First-principles data

compound  system  theory  min. d(V–O), adsorbate V to surface O [Å]  d_min(H···O) for O-H···O hydrogen bonds donated by the surface [Å]  largest Δd(V-O) on adsorption [Å]  largest Δd(C-O) on adsorption [Å]
VO(OiPr)3 adsorbed on hydroxylated α-Al2O3(0001), with 15.3 bridging OH per nm²  associative (non-dissociative) adsorption at 0.73 nm⁻²  r2SCAN+rVV10  2.77  1.91  0.032  0.014